Computed values

Formula; Space group; Case; Functional; Remark; Distance from the Ba atom to its nearest neighbour, O (charge 0) [Å]; Displacement of the Ba atom from the lattice site (charge 0) [Å]
orthorhombic ZrO2 (zirconium dioxide); Pca2_1; Ba_Zr defect; HSE06; this charge state isn't settled; 2.45; 0.45